## Al–C$_{2}$H$_{5}$ bond cleavage in adsorbed Al(C$_{2}$H$_{5}$), giving Al* + C$_{2}$H$_{5}$*, on Al/Ru-terminated RuAl(110)
RPBE//rev-vdW-DF2 results
forward activation barrier from the adsorbed reactant: 1.23 eV

## amorphous InGaZnO$_{4}$ with 6.9 OH/nm², band of the Ga-O stretch of OH bonded to Ga and Mo (one mode per cell) at the reacting site before the step O-H* + O-MoO2Cl* → (O)2MoO2* + HCl (earlier: MoO2Cl2 binds at O-H and loses Cl as HCl), slab model with a cell area of 1.2 nm²
PBEsol results
remark: one small patch, and a learned potential made the glass
d$_{avg}$ of the bonds involved in the stretching mode: 1.856 Å

## an O vacancy with added 2 H near the interface of amorphous La2O3 on amorphous SiO2, 6.0 Å into the amorphous SiO2 from interface 1
HISS results
remark: one site in one model; not checked against measurements
DFT reaction energy of passivation against H$_{2}$ molecules, E$_{F}$ at mid-gap in amorphous La$_{2}$O$_{3}$ (negative values exothermic): -1.30 eV

## a-InGaO (In:Ga = 2:1), O atom (of a hydroxyl; neighbours Ga at 1.96 Å (which has 5 O), Ga at 2.28 Å (5 O), In at 2.28 Å (6 O); H at 0.990 Å; 0.99 Å from the defect) at interstitial H (charge +1; as a hydroxyl; nearest metals Ga at 2.4 Å, In at 2.6 Å, Ga at 2.7 Å, In at 2.7 Å and Ga at 2.8 Å), 1 eV smearing, energy calibration from the experimental ZnO peak position
r2SCAN with half a core hole results
remark: not checked against measurements; a learned potential made the glass
O K-edge absorption intensity at the top of peak 1 of 2 (as a cross section): 0.91 Mb
cross section at the 2nd of 2 maxima in the O K-edge NEXAFS: 1.62 Mb

## amorphous 4:1:1 indium-gallium-zinc oxide, In atom (bonded to 6 O at 2.09 to 2.27 Å), undefected host, quenched structure no. 6
r2SCAN with semicore states results
remark: such values missed their lab check, which had only other elements; a learned potential made the glass
¹¹⁵In quadrupolar coupling constant C_Q: 158 MHz

## one Ag adatom on pseudomorphic 2 ML Ag/Mo(110)
r2SCAN+rVV10 results
remark: the added element's arrangement is assumed
shortest distance to an Ag atom at the most stable adsorption site: 2.74 Å
z$_{ad}$ − z$_{top}$(clean) at the lowest-energy site: 2.00 Å
Bader charge in the ground-state adsorption site: 0.00 e
abs(μ$_{spin}$) on the adatom (Hirshfeld, lowest site): 0.00 Bohr magnetons

## baddeleyite-type HfO$_{2}$, tantalum-for-hafnium substitution complexed with a zirconium-for-hafnium substitution, charge 0, spin 1/2, about C1 symmetry, nucleus: Zr with 7 O at 2.04 to 2.28 Å, part of the defect, 3.4 Å from the atom with the most spin
HSE06 results
remark: hardly checked against measurements for such a metal; the isotropic part is numerically unsure by about 3 MHz; the isotropic part lacks core polarization
⁹¹Zr Fermi contact term A$_{iso}$: 3.59 MHz

## surface of dried amorphous SiO$_{2}$, with exposed Si atoms under strain and 1.4 free OH per square nanometre, Ru atom (bonded to H and 10 C) of intact adsorbed (benzene)(1,3-cyclohexadiene)ruthenium, adsorption density 0.69 nm⁻²
HSE06 ΔSCF on r2SCAN+rVV10 geometries results
remark: not checked against measurements; one small patch, and a learned potential made the glass; the surface is metastable, as it has a lower form; less sure for a transition metal in a compound
core-level Ru 3d5/2 binding-energy shift (relative to Ru bonded to 10 C in gaseous Ru(C6H6)(chd)): 2.62 eV

## bilayer of GaSe-type In2SSe (S-In-In-Se from the bottom) in AbbA BaaB stacking, stacking sequence read from the bottom up, capital letters denote anions
optB86b-vdW results
remark: not checked against measurements
VBM relative to the vacuum level above: -5.861 eV
CBM vs. vacuum (top surface): -4.691 eV

## a-InZnO (In:Zn = 5:1), O atom (of a hydroxyl; neighbours In at 2.10 Å (which has 4 O), In at 2.29 Å (6 O), In at 2.38 Å (6 O); H at 1.002 Å; 1.0 Å from the defect) at interstitial H (charge +1; as a hydroxyl; nearest metals In at 2.5 Å, In at 2.7 Å, In at 2.8 Å, In at 2.8 Å and In at 2.9 Å)
r2SCAN with a full core hole results
remark: such values missed their lab check; a learned potential made the glass
O K-edge onset energy relative to that of the same atom in the defect-free cell: 1.97 eV
O K-edge XAS spectral centroid relative to that of the same atom in the absence of the defect: 0.93 eV

## crystalline GaP (F-43m) containing 6.25 O_P impurities per hundred P sites (1.5×10²¹ cm⁻³), periodic neutral impurities, r2SCAN lattice of the undoped host, spin-orbit coupling neglected
HSE06 on r2SCAN geometries results
remark: not checked against measurements
dopant scattering strength for electrons 0.03 eV from the band edge at scattering vector 1.15 Å⁻¹, as rms matrix element times cell volume: 62 eV Å³

## aqueous Ge–Si oxidation reaction between H$_{2}$SO$_{5}$ and the GeH(SiH$_{3}$)$_{2}$–SiH$_{3}$ molecular cluster model of SiGe, +3 explicit H2O, [preassociated etchant] = 1 M, one-step oxidation
B3LYP-D4/C-PCM results
remark: this method missed its lab check; ωB97M-V's barriers for Ge and SiGe are far above those from measured etch rates
Gibbs free energy increase at 25 °C between the two points that define the ωB97M-V barrier: 106.7 kJ/mol

## β-Si$_{3}$N$_{4}$(0001) terminated with 6.0 NH$_{2}$ and 6.0 NH groups per nm², reaction N-H* + SiH2Me2 → N-SiHMe2* + H2 (first ligand exchange), computational cell spanning 1.50 nm^2
HSE06-D3(BJ)//r2SCAN+rVV10 results
calculated band gap of the thin slab before the reaction step (surface states included): 4.14 eV
top of the slab's occupied states referenced to vacuum before the step: -4.87 eV
energy of the slab's lowest unoccupied state relative to the vacuum level before reaction: -0.73 eV
calculated band gap E$_{g}$ of the thin slab with surface states at the transition-state geometry: 4.20 eV
calculated thin-slab band gap including surface states after the reaction and removal of any gaseous product: 4.28 eV
top of the slab's occupied states referenced to vacuum after the step once any gaseous product has left: -5.05 eV

## GaN (0001) slab carrying 0.75 F per top Ga, reaction Ga* + F* + H(Me2amd)(g) → Ga(Me2amd)* + HF(g) (Me2amd = N,N'-dimethylacetamidinate) at a top Ga atom (originally bonded to 3 N and 3 F), in-plane supercell area: 1.40 nm2
r2SCAN+rVV10 results
remark: not checked against measurements; the polar slab has an unscreened field
reaction energy of the ligand uptake step: -1.99 eV

## AlHF$_{2}$ adsorbed on the Pt(111) surface
rev-vdW-DF2 results
remark: this method missed its lab check on binding energies
harmonic ΔG$_{ads}$ at 200 °C, 10 Pa: 0.25 eV
harmonic ΔG$_{ads}$ at 300 °C, 10 Pa: 0.48 eV
harmonic ΔG$_{ads}$ at 400 °C, 10 Pa: 0.71 eV

## Hf$_{0.75}$Zr$_{0.25}$O$_{2}$:Al (Pca2₁, 6.25% cation-site substitution, 1.56% of O sites vacant for charge balance), fully relaxed (zero stress), one Hf$_{23}$Zr$_{7}$Al$_{2}$O$_{63}$ SQS realization, single ferroelectric domain, Voigt axes 1 ∥ long lattice vector and 3 ∥ P counted from fluorite
PBEsol results
remark: not checked against measurements
elastic constant C$_{44}$: 68 GPa
elastic constant C$_{55}$: 57 GPa
elastic constant C$_{66}$: 99 GPa

## α-AlF$_{3}$(01$\bar{1}$2), six-coordinated site, ligand transfer F* + SOCl2 → Cl* + SOFCl, which hands Cl to a top Al atom (originally bonded to 6 F), in-plane supercell area: 1.92 nm2
r2SCAN+rVV10 results
remark: this method missed its lab check on barriers; a lower path may exist; the saddle may be that of another motion
activation barrier relative to the adsorbed state: 1.05 eV
transition-state energy vs. reactants at infinite separation: -0.47 eV
E$_{TS}$ − E$_{products}$(ads): 0.35 eV
overall barrier including desorption (largest rise from any state to a later one): 1.82 eV

## bond scission in Co(CO)$_{3}$(NO)* to give Co(CO)$_{3}$* and NO* on the CoSi(100) slab terminated by Co and Si and precovered with silicon at 13.7 atoms/nm², periodic surface cell of 1.17 square nanometres
optB88-vdW//rev-vdW-DF2 results
remark: the same calculation in rev-vdW-DF2 missed its lab check on clean surfaces' barriers; the surface itself rearranges
transition-state energy relative to the gas-phase reactant: -1.61 eV

## gas-phase dissociation ScCp2(SiH3) → ScCp(SiH3) + Cp
ωB97M-V//ωB97X-D3(BJ) results
remark: not checked against measurements
BDE at 0 K: 4.39 eV

## bare Ir(111), ordered monolayer of the thiol C10H5F17S (R-SH → RS* + ½ H2, R = 1H,1H,2H,2H-perfluorodecyl), 2.24 molecules per nm², 1 per cell
r2SCAN+rVV10 on rev-vdW-DF2 geometries results
remark: not checked against measurements
work function of the surface without the monolayer: 5.64 eV

## isolated Ti adatom on Co(0001) under 1.5% biaxial tensile strain
RPBE results
nearest Co neighbor distance in the transition-state geometry of the most favorable hop: 2.25 Å
adatom height at the transition state of the easiest hop, relative to the clean surface's outermost atom: 1.75 Å
Bader partial charge at the lowest-barrier hop's transition state: 0.92 e
magnitude of the Hirshfeld atomic spin population N↑ − N↓ of the adatom at the easiest hop's saddle point: 1.27 Bohr magnetons

## RhAl (space group #221), interstitial helium diffusion
r2SCAN results
remark: not checked against measurements
migration barrier for 3D diffusion without ZPE correction: 0.49 eV
ZPE-corrected migration barrier for 3D diffusion: 0.42 eV

## TiSi2 (space group Fddd), free-standing 1.24 nm thick (010) film, with a the shortest axis and c the longest, 18 atomic layers, both faces Si-terminated and cut 0.72 Å above the next Ti layer, with 4.9 Cl atoms/nm² adsorbed in an ordered layer on the top face, 300 K, current along [100]
PBEsol on rescaled r2SCAN geometries results
remark: not checked against measurements
ballistic conductance normalised to width: 7.34 G₀/nm
ballistic conductance per unit cross-sectional area: 0.462 ×10¹⁵ S/m²
ratio of ballistic conductance per cross-sectional area to that of the bulk: 0.688
σ/σ$_{bulk}$ (same constant τ): 0.459
ballistic conductance normalised by that of the bare film for the same transport direction: 0.783

## N$_{2}$H$_{4}$* → NH$_{2}$NH* + H* on Ru(10$\bar{1}$5) with 1.2 2,4-dimethylpentadienyl ligands per nm² preadsorbed, 1.69 nm² cell, dmpd: 2,4-dimethylpentadienyl
optB88-vdW//rev-vdW-DF2 results
remark: the same calculation in rev-vdW-DF2 missed its lab check on clean surfaces' barriers
forward activation barrier from the adsorbed reactant: 0.60 eV
reverse activation barrier from the separately adsorbed products: 1.18 eV

## gas-phase abstraction from WO$_{2}$Cl$_{2}$ by GeH$_{3}$ to form WO$_{2}$Cl and GeH$_{3}$Cl
ωB97X-D3(BJ) results
Hirshfeld atomic charge of tungsten in product 1: 0.77 e
Ge–Cl internuclear separation for the new bond in the second-listed product: 2.15 Å
Mayer bond index for the Ge-Cl bond formed in the second product: 1.01
Hirshfeld charge of the germanium atom in the second product: 0.33 e

## hexagonal La2O3 (space group P-3m1), vanadium (V, which isn't a vacancy) on La's site, net spin 3 μB at charge -1 and 4 μB at charge -2, in a metastable form at charge -2
DD-r2SCAN results
remark: the host itself traps this carrier about as well
transition level ε(-1/-2) measured from the VBM: 5.43 eV
transition level ε(-1/-2) measured down from the CBM: 0.60 eV

## TiSi$_{2}$O$_{6}$ glass, one CH4 molecule, most favorable site in one cell, center to nearest glass atom 3.04 Å before insertion, shortest contact after insertion 2.56 Å for H–O
r2SCAN+rVV10 results
remark: not checked against measurements; a learned potential made the glass
E$_{sol}$ (vs. free gas, < 0 if bound): -0.33 eV
ZPE term in the dissolution energy: 0.06 eV

## α-Al$_{2}$O$_{3}$ (space group #167), yttrium-for-aluminum substitution complexed with a vacant oxygen site, total magnetic moment 1 μB for q = +3 and 0 μB for q = +2
HSE06 results
remark: from an extrapolated curve; such barriers missed their lab check, and real ones can be far lower
Marcus barrier for hole capture in charge state +2: 0.24 eV

## the aqueous cleavage of the Si-Si bond of Si(SiH3)2F-SiH3 (a cluster model of silicon) by F⁻ with NH4⁺, 3 further explicit waters, etchant at 1 mol/L, its parts already together, associative path
ωB97M-V/C-PCM//B3LYP-D4 results
remark: this method missed its lab check; the change with temperature is unreliable; B3LYP-D4 and ωB97M-V disagree, so the saddle may be misplaced
per-bond log10 TST rate (rate in s⁻¹) for 1 M preassociated etchant at T = 80 °C: 0.2

## fluorinated anatase TiO2(101), with 5.2 terminal F and 5.2 bridging F per nm², etch step *TiF + *O + HF(g) + H2O(g) → *TiF-F + *O-H + H2O(g), where F is shared with Ti (HF splitting its H-F bond over TiF and O, with H2O as the proton's relay), at a site with one Ti that starts bonded to O at 1.86, O at 1.93, O at 1.93, O at 1.96, O at 2.00 and F at 1.98 Å, 1.16 nm² cell
RPBE//r2SCAN+rVV10 results
remark: not checked against measurements; a barrierless path may exist; a higher saddle may lie on the way; the product is barely a minimum; the saddle covers only a later part of the step; the saddle covers only part of the step
transition-state energy relative to the adsorbed products: 0.05 eV

## hexagonal ZnO (P63mc) with Ti substituting for 6.25% of the Zn atoms (2.6×10²¹ cm⁻³), periodic array of neutral dopants, undoped r2SCAN lattice, site symmetry m, no SOC
LAK on r2SCAN geometries results
remark: the same calculation in HSE06 missed its lab check; another form is close in energy, and other methods may prefer it
calculated ΔE$_{g}$ (undoped host, same electron density, jellium background): -0.026 eV
blue shift of the absorption edge of the undoped host at the same electron concentration in jellium: 1.948 eV
electron optical mass in the jellium-doped pure host at equal carrier density: 0.579 m_e
unscreened plasma frequency of the undoped host with the same number of electrons in a jellium background: 2.51 eV

## Si-doped 2H-MoS$_{2}$ (P63/mmc) with 2.08% of S sites substituted (7.7×10²⁰ cm⁻³), bulk layered compound, periodic impurities in the neutral charge state, lattice vectors from r2SCAN+rVV10 before doping, SOC off
HSE06 on r2SCAN+rVV10 geometries results
remark: not checked against measurements; one dopant per cell can't show mixed charge states
no. of free carriers per dopant (host conduction or valence band): 0.00